{"formula": "MgZn7Se8", "sg": "F-43m", "case": "Si in an interstitial position, alloy with ordered site occupancies", "xc": "r²SCAN with HSE06 band edges", "remark": "a lower state may be missing; a charge may not be stable; a further charge may be stable", "lowest stable charge [e]": -1}
{"formula": "monoclinic zirconium dioxide", "sg": "P2_1/c", "case": "B in an interstitial position", "xc": "DD-RSH-CAM", "remark": "a lower state may be missing; a further charge may be stable; this method missed its lab check", "lowest stable charge [e]": -3}
{"formula": "copper(I) oxide", "sg": "Pn-3m", "case": "Re-on-Cu substitution", "xc": "r²SCAN with HSE06 band edges", "lowest stable charge [e]": -1}
{"formula": "BiSbTe3", "sg": "P2/m", "case": "Ga-on-Sb substitution, alloy with ordered site occupancies", "xc": "HSE", "remark": "a further charge may be stable; a charge may not be stable; a lower state may be missing; this method missed its lab check", "lowest stable charge [e]": -2}
{"formula": "ceria (CeO2)", "sg": "Fm-3m", "case": "interstitial Fe", "xc": "r²SCAN with HSE06 band edges", "remark": "a lower state may be missing; a further charge may be stable", "lowest stable charge [e]": 0.00}
{"formula": "YAG (yttrium aluminum garnet)", "sg": "Ia-3d", "case": "Au-on-Y substitution", "xc": "DD-RSH-CAM", "lowest stable charge [e]": -2}
{"formula": "silicon carbodiimide nitride", "sg": "Aea2", "case": "Ta in an interstitial position", "xc": "HSE", "remark": "a lower state may be missing; a further charge may be stable; the carriers may be the host's own; a charge may not be stable; this method missed its lab check", "lowest stable charge [e]": -3}
{"formula": "zinc-blende ZnSe", "sg": "F-43m", "case": "Ba-on-Zn substitution", "xc": "HSE", "lowest stable charge [e]": 0.00}
{"formula": "galena (PbS)", "sg": "Fm-3m", "case": "Pt on Pb's site", "xc": "HSE", "remark": "this method missed its lab check", "lowest stable charge [e]": -2}
{"formula": "hafnium orthosilicate", "sg": "I4_1/amd", "case": "Co in an interstitial position", "xc": "DD-RSH-CAM", "remark": "a lower state may be missing; this method missed its lab check", "lowest stable charge [e]": -3}
{"formula": "zirconium orthosilicate", "sg": "I4_1/amd", "case": "Pd in an interstitial position", "xc": "HSE", "remark": "a further charge may be stable; a lower state may be missing; a charge may not be stable; the carriers may be the host's own; this method missed its lab check", "lowest stable charge [e]": -3}